crystal  symmetry  functional  result
Y4GaPSe2  P2/m  r2SCAN  elastic constant (C46) 19.6 GPa
triclinic C11H10N2O4  P-1, no. 2  r2SCAN+rVV10  elastic constant (C11) 39.8 GPa; elastic constant (C12) 1.6 GPa; elastic constant (C13) 10.6 GPa; elastic constant (C22) 46.7 GPa; elastic constant (C23) 7.1 GPa; elastic constant (C33) 16.2 GPa
orthorhombic AlF3 (aluminum fluoride)  Cmcm, no. 63  r2SCAN  elastic constant (C11) 192 GPa; elastic constant (C12) 44.4 GPa; elastic constant (C13) -23.2 GPa; elastic constant (C22) 166 GPa; elastic constant (C23) -44.5 GPa; elastic constant (C33) 159 GPa
monoclinic C12H8Cl2FeN4  P2_1/c, no. 14  r2SCAN+rVV10  elastic constant (C11) 34.4 GPa; elastic constant (C12) 7.4 GPa; elastic constant (C13) 4.8 GPa; elastic constant (C22) 48.9 GPa; elastic constant (C23) 13.4 GPa; elastic constant (C33) 25.0 GPa